Calculated properties

## FeCoB₂ (P2₁/m, #11), ordered, space group P21/m, 60% unlike pairs
PBEsol results
atomic volume: 7.6 Å3/atom

## ScInSi₂O₇ (Imma, #74), (001)-plane biaxial strain: -3%
HSE06+BSE results
Eb (lowest direct exciton): 0.579 eV
index of refraction at 589 nm (excitons included): 2.029

## Ti₃Co₂Ga₃ (P-62m, #189)
PET-OMat-S (machine-learned potential) results
second-order elastic constant C44: 91.93 GPa
ν_VRH: 0.265
longitudinal acoustic velocity (polycrystalline average): 5.795 km s⁻¹
transverse acoustic velocity vT in polycrystalline form: 3.275 km s⁻¹
Debye temperature from elastic wave velocities: 444.8 K

## MgAg₂GeSe₄ (I-42m, #121)
LDA results
remark: doubtful: it includes the strain energy of another functional's geometry
ΔHf: -0.37 eV/atom

## Cr3Hf2Ta3C8 (P2/m), +1.5% uniaxial strain along [001]
PET-OMat-S (machine-learned potential) results
strain energy: 2.377 meV per atom
uniaxial stress σ (positive in tension): 4.798 GPa

## PdPt2Si4 (R-3m), -2.4% biaxial strain in the (0001) plane
PBEsol+DMFT results
max. long-lived d moment (PM state): 0.014 μ_B
maximum short-time (τ = 0) d-shell moment: 0.771 μ_B
ratio of the quasiparticle effective mass to the band mass: 1.005

## Mg₂In₃MnS₈ (R-3m, #166), 1.5 GPa
r2SCAN results
density of electronic states g(E) within roughly 0.4 eV on either side of the Fermi level: 0.143 states/eV per atom
spin polarisation of the electronic states near the Fermi level: 99.77 %
maximum local spin moment: 3.952 μ_B

## Y₃AsS₃ (Cm, #8), lattice fixed to that of In₃AsS₃
HSE06 results
average nearest-neighbor distance: 2.532 Å
average distance from the Y site to its 4 nearest neighbors: 2.604 Å